According to r2SCAN meta-GGA, the Al4RhIr(0 1 0) surface in C2/m (3.6 Å slab) (remark: doubtful) has a density of states N(E) averaged over approximately E_F ± 0.2 eV of 0.337 states/eV per atom.

At the r2SCAN meta-GGA level, an Al_Si center in ordered ZnGe0.5Si0.5As2 in I-42m (on 1 of 4 sublattice sites) shows a substitution energy E_sub of -0.56 eV.

According to r2SCAN meta-GGA, AlCu2Y3 in P4/mmm has an a-axis length of 3.487 Å, a lattice parameter c of 10.72 Å, a D_calc of 5.362 g/cm³, a mean distance to the closest neighbouring atom of 3.013 Å and a minimum interatomic distance of 2.979 Å.

At the DFT (PBEsol) level, Ag substituting for Mg in Ca4MgAu in F-43m (1 in 4) shows a density of states N(E) averaged over approximately E_F ± 0.4 eV of 0.917 states/eV per atom.

According to HSE06 hybrid DFT, a Sr_Y center in Al11RuY in C2/m (on 1 of 4 sublattice sites) has a substitution energy E_sub of 0.73 eV.

According to r2SCAN meta-GGA, a N_C center (next to 1 Hf, 2 Nb and 3 Ta) in Nb2Ta2HfC5 in C2/m (on 1 of 15 sublattice sites) has an a-axis length of 10.05 Å, a b of 4.499 Å, a lattice parameter c of 7.105 Å, a mean distance between the dopant and its 6 nearest neighbours of 2.299 Å and a volumetric strain based on volume per atom of -0.211 %.

At the DFT-LDA level, B substituting for C in Hf2Ti2CN3 in P4/mmm (1 in 4) (remark: doubtful: it includes the strain energy of another functional's geometry) shows a substitution energy E_sub of 0.63 eV.

According to HSE03, the AlGa2AsTe3(0 1 0) surface in Cm (6.1 Å slab) has an IP of 4.93 eV.

At the PBEsol+DMFT level, PtNiRh6 in Cmmm shows a largest long-lived d-shell local moment in the paramagnetic state of 0.328 μB, a largest instantaneous d-electron local moment of 1.317 μB and a quasiparticle mass renormalisation of 1.387.

According to optPBE-vdW, ZnRbP in P6_3/mmc (remark: doubtful: it includes the strain energy of another functional's geometry) has a formation energy per atom of -0.50 eV/atom.

According to r2SCAN+rVV10, a 2D form of TaHfS2TeSe has a density of states N(E) averaged over approximately E_F ± 0.4 eV of 0.370 states/eV per atom.

According to DFT (PBEsol), an I_Se center in ordered HgS0.25Se0.5Te0.25 in Pmm2 (on 1 of 8 sublattice sites) has a substitution energy E_sub of -0.03 eV.

At the r2SCAN meta-GGA level, BiSn2Pt9 in P4/mmm shows an a-axis length of 4.070 Å and a lattice parameter c of 12.14 Å.

At the r2SCAN meta-GGA level, a neutral Rb vacancy (8-fold site) in Rb4MnBr6 in R-3c (44-atom cell) shows a mean outward NN displacement Δr around the defect of 0.081 Å and a largest displacement of a host atom of 0.260 Å.

According to r2SCAN+D3(BJ), ScTe3 in Cmcm has a formation energy per atom of -0.83 eV/atom.

According to HISS, a v_Ti^{×} center in NiTiSi4 in C2/m (supercell size: 36 atoms) has a density of states N(E) averaged over approximately E_F ± 0.4 eV of 0.239 states/eV per atom.

According to HSE06 hybrid DFT, the Rb2Cs2OAt2(1 0 0) surface in I4/mmm (5.7 Å slab) has an electron affinity χ of 1.52 eV.

According to HSE06 hybrid DFT, Sn substituting for Ta in Ti2Ta2C3 in P-1 (1 in 8) has a substitution energy E_sub of 5.47 eV.

At the HSE03 level, a Sb_As center in tilasite (MgCaAsO4F) (on 1 of 4 sublattice sites) shows a calculated widest band gap in the vicinity of the Fermi level of 5.358 eV and a calculated energy separation between the highest filled and lowest empty states of 5.358 eV.

At the r2SCAN+D3(BJ) level, GaCa3N in Pm-3m shows a density of states N(E) averaged over approximately E_F ± 0.4 eV of 0.635 states/eV per atom.

At the optPBE-vdW level, the L12 FeNi3(3 1 1) surface in Pm-3m (6.3 Å slab) shows a magnetization M of 1.20 μ_B/atom.

According to DFT (PBEsol), a Lu_Sn center in cubic stannic oxide in Pa-3 (on 1 of 8 sublattice sites) has a substitution energy E_sub of -2.96 eV.

According to r2SCAN meta-GGA, a Na_Cu center (site 2 of 2) in kesterite copper zinc tin selenide in I-4 (on 1 of 10 sublattice sites) has a calculated energy separation between the highest filled and lowest empty states of 0.184 eV.

At the r2SCAN+SOC level, the (001) surface of Ta4NbC5 in I4/m (8.9 Å film) shows a WF of 3.46 eV.

According to r2SCAN meta-GGA, the Sr4SbTe2Cl(1 0 0) surface in I4/mmm (16.3 Å slab) has a surface energy of 0.35 J m⁻².

At the PBEsol+DMFT level, ordered Mo0.5W0.5Au2 in Amm2 shows a largest long-lived d-shell local moment in the paramagnetic state of 0.366 μB, a largest instantaneous d-electron local moment of 1.851 μB and a quasiparticle mass renormalisation of 1.134.

At the DFT (PBEsol) level, a Ge_Al center in Al2CuPt2MnTi2 in P-4m2 (on 1 of 8 sublattice sites) shows a substitution energy E_sub of 1.15 eV.

According to DFT (PBEsol), a Hg_Cu center in ZnCu2SiS2Se2 in C2 (on 1 of 8 sublattice sites) has an a-axis length of 11.99 Å, a b of 5.407 Å, a lattice parameter c of 5.417 Å, a mean distance between the dopant and its 4 nearest neighbours of 2.582 Å and a volumetric strain based on volume per atom of 3.480 %.

At the DFT (PBEsol) level, the NbVO4(1 0 0) surface in P-42_1m (4.7 Å slab) shows a density of states N(E) averaged over approximately E_F ± 0.2 eV of 0.503 states/eV per atom, a spin polarization ratio near the Fermi energy of 98.81 % and a highest spin moment of any atom of 1.672 μB.

At the PBEsol+SOC level, the ordered GaP0.5As0.5(1 1 0) surface in Pca2_1 (9.6 Å slab) shows a calculated direct band gap of 0.599 eV. In experiments on GaP0.5As0.5 (alloy, F-43m), the smallest direct gap is 2.04 eV (polycrystal, 1e+17 carriers per cm³, 300 K, electroreflectance).

According to HSE06 hybrid DFT, a v_W^{×} center in Pt5W in Cmmm (36-atom supercell, Pt-rich conditions) (remark: doubtful: it includes the strain energy of another functional's geometry) has an E_f of -0.01 eV.

At the BLYP level, a neutral S-on-Cr antisite in CuZnCr4S8 in I-4m2 (28-atom cell) shows a density of states N(E) averaged over approximately E_F ± 0.4 eV of 0.221 states/eV per atom, a spin polarization ratio near the Fermi energy of 77.71 %, a total magnetic moment per cell of 19.98 μB and a highest spin moment of any atom of 2.929 μB.